At the PBE level, AlGaNSb (space group Pc) (+0.5% uniaxial strain along [001]) shows an electronic density of states near the Fermi level (within about 0.4 eV) of 0.112 states/eV per atom, a strain-induced change in total energy of 0.173 meV atom⁻¹ and a uniaxial stress (+ tensile, − compressive) of 0.707 GPa.

According to r²SCAN, As2 Ca1 Cd1 Co1 (space group I-4m2) has an electronic density of states near the Fermi level (within about 0.4 eV) of 0.319 states/eV per atom and a maximum local spin moment of 1.958 Bohr magnetons.

At the rev-vdW-DF2 level, Cl1 Ga2 P1 (space group P3m1) shows an electronic density of states near the Fermi level (within about 0.4 eV) of 0.158 states/eV per atom.

According to PBE, Mo1 Re1 Te8 W2 (space group Pm) (+1.6% uniaxial strain along [100]) has an electronic density of states near the Fermi level (within about 0.4 eV) of 0.367 states/eV per atom.

At the PBE level, Bi1 Ge2 In3 Se8 (space group C222) shows an electronic density of states near the Fermi level (within about 0.4 eV) of 0.272 states/eV per atom.

At the r²SCAN level, AuCoSn2 (space group P3m1) shows an electronic density of states near the Fermi level (within about 0.4 eV) of 0.622 states/eV per atom.

According to PBEsol, MgCdMnO3 (space group P3m1) (on the lattice of MgCdZnO3) has an electronic density of states near the Fermi level (within about 0.4 eV) of 0.116 states/eV per atom, an electron spin polarization in an energy window around E_F of 46.32 % and a maximum local spin moment of 4.303 Bohr magnetons.

At the PBE+D3(BJ) level, Nb1 Se4 W1 (space group P-3m1) shows an electronic density of states near the Fermi level (within about 0.4 eV) of 0.386 states/eV per atom.

According to PBE, ordered Ta0.5Nb0.5B (space group P21/m) (P21/m order with 40% unlike pairs) has an electronic density of states near the Fermi level (within about 0.4 eV) of 0.218 states/eV per atom.

According to PBEsol, TaNb3Se8 (space group P2/m) (+0.75% uniaxial strain along [100]) has an electronic density of states near the Fermi level (within about 0.4 eV) of 0.642 states/eV per atom.

At the rev-vdW-DF2 level, Al10 Co3 Pt1 Rh1 (space group Pm) (+2.25% biaxial strain in the (001) plane) shows an electronic density of states near the Fermi level (within about 0.4 eV) of 0.427 states/eV per atom.

According to r²SCAN, Mo6 Sb1 Se8 (space group R-3) (on the lattice of Mo6SbS8) has an electronic density of states near the Fermi level (within about 0.4 eV) of 0.328 states/eV per atom.